Simulation summary

1. ScOs2Sb (Fm-3m): r²SCAN modulus of rigidity 117 GPa, Young's modulus 300 GPa
2. Zr4Mn7Be (P-3m1): r²SCAN modulus of rigidity 73 GPa, Young's modulus 167 GPa
3. GeTcO4 (C2/m): r²SCAN modulus of rigidity 117 GPa, Young's modulus 302 GPa
4. FeNi3GaGe3 (Pm): GGA-PBEsol modulus of rigidity 60 GPa, Young's modulus 160 GPa